First-principles data

Formula, System, Functional, Distance between the central Sn atom and a coordinating C atom [Å], Sn–N separation [Å], θ(C–Sn–C) [degrees], Smallest C–Sn–N bond angle [degrees], Maximum C-Sn-N angle [degrees]
gaseous SnMe3(NSi2H6)⁺, "doublet, cation of: (disilylamido)trimethyltin", ωB97X-D3(BJ), 2.110, 2.186, 117, 99, 102